Computed values

| compound | symmetry | system | functional | result |
|---|---|---|---|---|
| Au2PbP2 | Cmcm | +1.5% biaxial strain in the (001) plane | PBE | density of states within about 0.2 eV of the Fermi level 0.324 states/eV per atom |
| Mn2NAs | P-6m2 | - | LDA | density of states within about 0.2 eV of the Fermi level 0.730 states/eV per atom; mean Fermi velocity 2.483 10⁵ m/s; spin polarisation near the Fermi level -4.90 %; largest spin moment on one atom 1.257 μB |
| Pt2Si3 | P63/mmc | +2.4% biaxial strain in the (0001) plane, other dimensions held | RPBE | density of states within about 0.2 eV of the Fermi level 0.335 states/eV per atom; energy relative to the unstrained cell 19.59 meV/atom; mean in-plane stress, positive in tension 7.488 GPa |
| Co2NiSi6 | Immm, No. 71 | - | SCAN | density of states within about 0.2 eV of the Fermi level 0.195 states/eV per atom |